Computed values

compound  space group  case  method  remark  result
Ta<sub>2</sub>Mo<sub>2</sub>S<sub>7</sub>Te  P3m1  -  HSE06+D3(BJ)  -  density of states within about 0.4 eV of the Fermi energy 0.306 states/eV per atom
RhPdGa  I4mm  Cd-on-Pd substitution, sublattice concentration 1/9  DFT (PBEsol)  -  density of states within about 0.4 eV of the Fermi energy 0.624 states/eV per atom
HfRh<sub>4</sub>Zn<sub>2</sub>Si  P4/mmm  -  HSE06 hybrid DFT  -  density of states within about 0.4 eV of the Fermi energy 0.181 states/eV per atom
Ce5Fe2B6  R-3m  -  r2SCAN meta-GGA  doubtful: this method may have relaxed the cell to another structure than the given one  density of states within about 0.4 eV of the Fermi energy 0.987 states/eV per atom
Ca2Pt2Ge  Fdd2  -  HSE12  -  density of states within about 0.4 eV of the Fermi energy 0.269 states/eV per atom
Ca5Mg4Al  P4/mmm  neutral Ca-on-Al antisite, 40-atom cell  r2SCAN meta-GGA  -  density of states within about 0.4 eV of the Fermi energy 0.715 states/eV per atom
Au<sub>3</sub>SnBi<sub>2</sub>  Fmmm  -  AM05  -  density of states within about 0.4 eV of the Fermi energy 0.452 states/eV per atom
FeCo2Ni5  Cmmm  -  PBEsol+SOC  -  density of states within about 0.4 eV of the Fermi energy 1.213 states/eV per atom; largest local magnetic moment (spin contribution) 2.646 μB; magnitude of the largest atomic orbital magnetic moment 0.088 μB
Sc<sub>3</sub>ZnO  Pm-3m  N-on-O substitution, sublattice concentration 1/7  vdW-DF3-opt2  -  density of states within about 0.4 eV of the Fermi energy 0.510 states/eV per atom
NiAsO<sub>2</sub>  P1  neutral O-site vacancy (site 2 of 4), 32 atoms/cell  DFT (PBEsol)  not the ground state; doubtful: the moment doesn't fit the electron count, so bands are partly filled on this k-mesh  density of states within about 0.4 eV of the Fermi energy 0.365 states/eV per atom; spin polarisation of the electronic states near the Fermi level -11.35 %; net μ<sub>spin</sub> per cell 2.603 μB; largest local magnetic moment (spin contribution) 1.194 μB
HfZr<sub>3</sub>Se<sub>6</sub>Te<sub>2</sub>  P3m1  neutral Se-site vacancy (site 2 of 6), 36 atoms/cell  TASK  -  density of states within about 0.4 eV of the Fermi energy 0.294 states/eV per atom
K<sub>8</sub>Na<sub>3</sub>Tl<sub>13</sub>  R-3m  Ba-on-K substitution (12-fold site), sublattice concentration 1/8  DFT (PBEsol)  -  density of states within about 0.4 eV of the Fermi energy 0.318 states/eV per atom
TiNb<sub>2</sub>Si<sub>5</sub>Ge  C2  -  r2SCAN+SOC  -  density of states within about 0.4 eV of the Fermi energy 0.274 states/eV per atom; ΔE<sub>mix</sub> vs. C222 TiNb<sub>2</sub>Ge<sub>6</sub> and C222 TiNb<sub>2</sub>Si<sub>6</sub> 10.82 meV/atom
Sc<sub>4</sub>Rh<sub>2</sub>PdZn  R-3m  Ti-on-Sc substitution (next to 1 Pd, 4 Rh and 3 Zn), sublattice concentration 1/16  DFT (PBEsol)  -  density of states within about 0.4 eV of the Fermi energy 0.647 states/eV per atom
γ′-TiCo<sub>3</sub>  -  -  DFT (PBEsol)  doubtful: the cells may be in different spin or electronic states, so their differences needn't come from the stated change  density of states within about 0.4 eV of the Fermi energy 1.354 states/eV per atom; spin polarisation of the electronic states near the Fermi level -13.67 %; largest local magnetic moment (spin contribution) 0.265 μB
ScNbSi  I4/mmm  neutral Nb-site vacancy, 30 atoms/cell  r2SCAN meta-GGA  -  density of states within about 0.4 eV of the Fermi energy 0.812 states/eV per atom
Co4PdPt3  Cm  -  BEEF-vdW  -  density of states within about 0.4 eV of the Fermi energy 1.008 states/eV per atom; spin polarisation of the electronic states near the Fermi level -69.80 %; largest local magnetic moment (spin contribution) 1.919 μB
TaPd9Sb2  P4/mmm  -  r2SCAN+SOC  -  density of states within about 0.4 eV of the Fermi energy 0.492 states/eV per atom
corundum-type vanadium sesquioxide  -  Zr-on-vanadium substitution, sublattice concentration 1/16  HSEsol  -  density of states within about 0.4 eV of the Fermi energy 0.006 states/eV per atom; net μ<sub>spin</sub> per cell 31 μB; largest local magnetic moment (spin contribution) 1.931 μB
Mg<sub>4</sub>Pd<sub>3</sub>In  P4/mmm  Ag-on-Mg substitution, sublattice concentration 1/16  DFT-LDA  -  density of states within about 0.4 eV of the Fermi energy 0.326 states/eV per atom
Hf<sub>7</sub>ZrN<sub>6</sub>  Pm  neutral N-site vacancy (site 5 of 6), 28 atoms/cell  HSE06 hybrid DFT  -  density of states within about 0.4 eV of the Fermi energy 0.276 states/eV per atom
Ta<sub>5</sub>Mo<sub>4</sub>Fe  P4/mmm  neutral Mo-site vacancy (14-fold site), 40 atoms/cell  DFT (PBEsol)  -  density of states within about 0.4 eV of the Fermi energy 0.744 states/eV per atom; spin polarisation of the electronic states near the Fermi level 4.62 %; net μ<sub>spin</sub> per cell 2.475 μB; largest local magnetic moment (spin contribution) 1.065 μB
Ru2B3  P63/mmc  Ge substituting for Ru, 1 in 16  r2SCAN meta-GGA  -  density of states within about 0.4 eV of the Fermi energy 0.242 states/eV per atom
Zr<sub>4</sub>CoGa  P4/mcc  neutral antisite Ga on the Co sublattice, 24 atoms/cell  HSE06 hybrid DFT  -  density of states within about 0.4 eV of the Fermi energy 0.893 states/eV per atom